First-principles data

Within r2SCAN, orthorhombic Sc7Ni2Ga [Pmmn] is found to have a formation energy of -0.4 eV per atom.